Simulation summary

We ran HSE on InAl4Sb5 [Cm] and found that its bulk modulus B_0 is 54 GPa.
We ran PET-OMat-S (machine-learned potential) on orthorhombic SnCuAg2 [Pmmm, No. 47] and found that its bulk modulus B_0 is 80 GPa.
We ran GGA-PBEsol on tetragonal ordered In0.2Ga0.4Al0.4P [I-4m2, No. 119] and found that its bulk modulus B_0 is 82 GPa.
We ran HSE12s on tetragonal In2B2P3As [P-4m2, No. 115] and found that its bulk modulus B_0 is 102 GPa.
When tetragonal Ir2TaScCa [I-4m2, No. 119] is calculated with PET-MAD-S 1.6 (machine-learned potential), the bulk modulus B_0 is 117 GPa.
When orthorhombic WZrSi [Pnma, No. 62] is calculated with PET-OMat-S (machine-learned potential), the bulk modulus B_0 is 181 GPa.
We ran GGA-PBEsol on trigonal GaIn2Te3 [P-3m1, No. 164] and found that its bulk modulus B_0 is 49 GPa.
When trigonal Mo2ZrSiC4 [P3m1, No. 156] is calculated with GGA-PBEsol, the bulk modulus B_0 is 204 GPa.
When trigonal ordered Ti0.5Zr0.5S0.5Se1.5 [P3m1, No. 156] is calculated with HSE06+D3(BJ), the bulk modulus B_0 is 47 GPa.
When tetragonal IrNbTi2 [P42/mmc, No. 131] is calculated with GGA-PBEsol, the bulk modulus B_0 is 202 GPa.
We ran PET-OMat-S (machine-learned potential) on cubic AlNiWTi [F-43m, No. 216] and found that its bulk modulus B_0 is 160 GPa.
When tetragonal NiRh2W [I4/mmm, No. 139] is calculated with PET-OMat-S (machine-learned potential), the bulk modulus B_0 is 270 GPa.